Simulation summary

## 3C-SiC:In (F-43m, [In] = 1.8×10²¹ cm⁻³, 3.7% of C sites), neutral dopants arranged periodically, fixed undoped r2SCAN cell, without spin-orbit interaction
TASK on r²SCAN geometries results
remark: not checked against measurements
doping-induced conduction band edge shift (aligned at the host cores): -0.016 eV

## In-Ga-Zn oxide (amorphous, 3:1:1 metal atomic ratio), O atom (bonded to 3 In; 2.64 Å from the defect) at interstitial H (charge -1; as a hydroxyl; nearest metals In at 2.6 Å, Zn at 2.8 Å, In at 2.8 Å, In at 2.9 Å and In at 3.0 Å)
HSE06 on r²SCAN geometries results
remark: such values missed their lab check; a learned potential made the glass; it may ionize in a larger cell; metals trap two of the electrons, and in HSE06 such forms are almost never as stable as charge +1; includes a lasting rearrangement of the glass
electric quadrupole coupling constant C_Q of the O-17 nucleus: 6.01 MHz

## the reaction Ru(acac)2(CO)2* → Ru(CH3C(O)CHC(CH2)O)(acac)(CO)2* + H* on Ru(10-15) precovered with 8.9 H per nm², 1.69 nm² cell, acac: acetylacetonate
optB88-vdW//rev-vdW-DF2 results
remark: the same calculation in rev-vdW-DF2 missed its lab check on clean surfaces' barriers; it binds differently on the clean surface
difference in gas-referenced transition-state energy between the covered and clean surfaces (covered − clean): 1.33 eV

## barrier-top structure of the gas-phase oxygen transfer IrCl₃ + N₂O → IrOCl₃ + N₂, reaction path with spin multiplicity 1
ωB97X-D3(BJ) results
imaginary frequency ν‡ (absolute value): 792 cm-1
Ir···N separation in the additional bonding contact between the reactants: 3.00 angstrom
Mayer bond order of the additional Ir–N bond between the two reactants: 0.13
Hirshfeld fragment charge (first reactant): -0.08 e

## Si(001)–SiO₂ interface model 3, Si vacancy with added 2 H (charge 0; 3.4 Å into the Si from the interface; nearest its centre are H at 1.0 Å, H at 1.1 Å and Si at 2.4 Å) in a stack
PBEsol on HSE06 geometries results
remark: atoms' shifts narrowly missed their lab check; one small model of the interface
initial-state Si 2p binding-energy shift caused by the defect (one atom 2.4 Å from the defect's centre, the 4th highest in value of 4 sorts there): -0.35 eV
defect-induced ΔE_B(Si 2p) (initial state, one atom 2.4 Å from the defect center, 3rd highest of 4 distinct values there): -0.22 eV
initial-state Si 2p core-electron binding energy shift (ΔCEBE) induced by the defect on one atom lying 2.4 Å from its centre, the 2nd of 4 classes at that radius from highest to lowest value: 0.43 eV
defect-induced initial-state Si 2p binding-energy shift for one atom 2.4 Å from the defect center (highest value among 4 site types at that distance): 0.54 eV
initial-state Si 2p binding energy shift due to the defect, for a single atom 3.4 Å from the defect centre: 0.23 eV
defect-induced Si 2p core-level binding energy shift (initial-state approximation, single atom at 3.6 Å from the defect centre, lower-valued of 2 groups there): 0.00 eV

## H₂O + Ge(OH)₂(GeH₃)(OGeH₃) → GeH₃(OH) + Ge(OH)₃(GeH₃) (in water), 1 mol dm⁻³ in pure water, undissociated forms, no explicit solvent
DLPNO-CCSD(T)/CBS//B3LYP-D4 plus ωB97M-V/SMD solvation results
remark: checked against only a few measurements
Δ_rG(25 °C): -2.2 kJ mol⁻¹

## Ni (Fm-3m), free-standing 2.2 nm thick (111) film, 11 atomic layers, 300 K, current along [10-1]
RPBE on rescaled PBEsol geometries results
remark: not checked against measurements
G_ball/W (ΔE_F = -0.2 eV): 44.3 G₀/nm
G_ball/W (ΔE_F = -0.1 eV): 44.2 G₀/nm
G_ball/W (ΔE_F = +0.1 eV): 45.9 G₀/nm
G_ball/W (ΔE_F = +0.2 eV): 41.3 G₀/nm

## a-InGaO (In:Ga = 1:5), O atom (bonded to 3 Ga; 3.88 Å from the defect) at an O vacancy (charge 0; the missing O was bonded to 3 Ga; nearest metals Ga at 1.4 Å, Ga at 1.7 Å, Ga at 2.8 Å, Ga at 3.1 Å and Ga at 3.3 Å)
r2SCAN meta-GGA results
remark: not checked against measurements; a learned potential made the glass; includes a lasting rearrangement of the glass; with the core hole its sign may differ
initial-state oxygen 1s core-electron binding energy minus its mean value in the film without defects: 0.34 eV
initial-state chemical shift of the O 1s XPS binding energy from the same atom's defect-free value: -0.07 eV